phonons alone in PBEsol, at 300 K predicts that La3SnN [Pm-3m] has an electron mean free path at room temperature of 4.0 nm.

phonons alone in PBEsol, at 300 K gives WRh3 [P6_3/mmc] an electron mean free path at room temperature of 7.1 nm.